Calculated properties

Mg3Sb2 (P-3m1) by rev-vdW-DF2 -> lattice constant a 4.570 Å, lattice constant c 7.255 Å [lab value: a = 4.582, c = 7.243 Å (La2O3 type, alpha form)]
lithium nitrate (R-3c) by r2SCAN+rVV10 -> lattice constant a 4.648 Å, lattice constant c 14.774 Å [lab value: a = 4.692, c = 15.22 Å]